Computed values

formula, symmetry, system, functional, remark, result
Sr5Zn2, "C2/c, No. 15", -, PET-OMat-S (machine-learned potential), -, average volume per atom 41.8 Å3/atom
Mg8Au3Bi2(0 1 0) surface, "Cmmm, No. 65", 7.3 Å film, GGA-PBEsol, -, average DOS within approximately ±0.2 eV of the Fermi level 0.479 states/eV per atom
Mg2CdS2Se, "Cmc21, No. 36", -, DFT-LDA, -, hole conductivity effective mass (directional harmonic mean) 0.525 m_e
InAlCl6, "C2, No. 5", "sheet, 1 layer", r2SCAN+D3(BJ), -, ΔEf -1.59 eV/atom
Mn2GeS4, "Fd-3m, No. 227", "neutral germanium-on-manganese antisite defect (GeMn), 28-atom cell, from the pure elements", r²SCAN, -, energy of formation 2.08 eV
vanadium ditelluride, "P-3m1, No. 164", "manganese atom occupying a vanadium lattice site (Mn_{V}), 1 in 9", HSE, -, average DOS within approximately ±0.4 eV of the Fermi level 0.316 states/eV per atom; near-EF spin polarization 24.78 %; net magnetic moment of the simulation cell (spin only) 15.29 μB; largest local magnetic moment (spin contribution) 3.876 μB
Sr4Ca2Pt3Li3, "P1, No. 1", -, GGA-PBEsol, -, average volume per atom 30.0 Å3/atom
NiSnSb2, P3m1, -, PBEsol+DMFT, -, largest long-lived d-shell local moment in the paramagnetic state 0.093 μB; largest unscreened (instantaneous) d-shell local moment 0.983 μB; m*/m_band 1.228
Pd3Tl2S2, R-3m, -, HSE, -, elastic stiffness constant C33 88.81 GPa; elastic stiffness constant C44 18.01 GPa; Voigt-Reuss-Hill Poisson ratio ν_VRH 0.408; vL (polycrystal) 2.808 km/s; transverse elastic wave velocity in the polycrystal 1.108 km/s; Debye temperature (elastic) 137.3 K
V5GaAl2, I4/mmm, "(100) surface, 3.7 Å film", HISS, -, average DOS within approximately ±0.2 eV of the Fermi level 0.627 states/eV per atom
V2CrB6, P6/mmm, "Nb substituting for V, 1 in 12", r²SCAN, -, average DOS within approximately ±0.4 eV of the Fermi level 0.373 states/eV per atom; near-EF spin polarization 1.48 %; net magnetic moment of the simulation cell (spin only) 9.616 μB; largest local magnetic moment (spin contribution) 1.977 μB
In2Ga6P7As, "R3m, No. 160", -, r²SCAN, -, unit-cell edge length a 3.951 angstrom; lattice parameter c 77.75 angstrom
Ag8Al, "I4/mmm, No. 139", -, MACE-MPA-0 (machine-learned potential), -, VRH shear modulus G 24.56 GPa; aggregate Young's modulus Y (VRH) 66.98 GPa; elastic stiffness constant C11 125.7 GPa; elastic stiffness constant C12 45.37 GPa; elastic stiffness constant C13 74.34 GPa; elastic stiffness constant C33 97.84 GPa
In5N4P(11-20) surface, "R3m, No. 160", 7.2 Å film, DFT-LDA, -, ionization potential 5.28 eV
Ti2Te, "I4/mmm, No. 139", -, mBEEF, doubtful: it includes the strain energy of another functional's geometry, ΔEf -0.47 eV/atom
InGa4AlP6, "C2, No. 5", "magnesium atom occupying an indium lattice site (MgIn), 1 in 4", r²SCAN, -, unit-cell edge length a 5.529 angstrom; lattice parameter b 16.56 angstrom; lattice parameter c 5.528 angstrom; average nearest-neighbor distance at the 4-coordinate dopant site 2.480 angstrom; ΔV_atom/V_atom -0.304 %
Hf5N4(0 0 1) surface, "I4/m, No. 87", 9.1 Å film, GGA-PBEsol, -, work function Φ 2.90 eV
Ni2AuZn, "I-4m2, No. 119", -, SevenNet-l3i5 (machine-learned potential), -, ΔEf -0.10 eV/atom
Ti2C, I41/amd, "Ga substituting for Ti, 1 in 16", MS1, doubtful: it includes the strain energy of another functional's geometry, ΔE_sub 2.11 eV
Pt2NiCu5, "Pbam, No. 55", "neutral copper vacancy (VCu) (site 2 of 3), 32-atom cell, from the pure elements", vdW-DF2, doubtful: it includes the strain energy of another functional's geometry, energy of formation 0.22 eV
V3Mo3Sb2, R32, "(10-10) surface, 6.1 Å film", r²SCAN, -, work function Φ 4.10 eV
TaNb3P4, "Cm, No. 8", "zirconium atom occupying a tantalum lattice site (ZrTa) (site 2 of 2), 1 in 4", SCAN+rVV10, doubtful: it includes the strain energy of another functional's geometry, ΔE_sub -0.51 eV
Ir2Ni(1 1 0) surface, "Immm, No. 71", 13.0 Å film, optB88-vdW, -, work function Φ 5.50 eV
TiTaW2(1 1 0) surface, "F-43m, No. 216", 11.2 Å film, AM05, -, work function Φ 4.20 eV
Ca2PtAu, P4/mmm, -, OFR2, doubtful, average DOS within approximately ±0.2 eV of the Fermi level 0.409 states/eV per atom
MoIr2Co, "Cmcm, No. 63", "nickel atom occupying a cobalt lattice site (NiCo), 1 in 8", GGA-PBEsol, -, average DOS within approximately ±0.4 eV of the Fermi level 0.846 states/eV per atom
BaRh3Zn2, "P6/mmm, No. 191", -, PET-OMat-S (machine-learned potential), -, elastic stiffness constant C44 48.90 GPa; Voigt-Reuss-Hill Poisson ratio ν_VRH 0.308; vL (polycrystal) 4.397 km/s; transverse elastic wave velocity in the polycrystal 2.315 km/s; Debye temperature (elastic) 290.5 K
Ag5Al3, -, "(100) film, about 9 Å thick ({103} on the underlying tetragonal axes)", HSE, -, computed bandgap energy 0.00 eV
LaZn4, "Cmcm, No. 63", -, optB88-vdW, -, average DOS within approximately ±0.4 eV of the Fermi level 0.627 states/eV per atom
La2VPt3Si4, "P-4m2, No. 115", "aluminum atom occupying a silicon lattice site (Al_{Si}) (site 2 of 3), 1 in 16", r²SCAN, -, average DOS within approximately ±0.4 eV of the Fermi level 0.467 states/eV per atom; near-EF spin polarization 7.09 %; net magnetic moment of the simulation cell (spin only) 8.778 μB; largest local magnetic moment (spin contribution) 2.077 μB
SnHg3Se4(1 0 0) surface, "I-42m, No. 121", 6.3 Å film, r²SCAN, -, electron affinity 4.05 eV
scandium tantalate, "P2/m, No. 10", -, DFT-LDA, doubtful: it includes the strain energy of another functional's geometry, ΔEf -3.34 eV/atom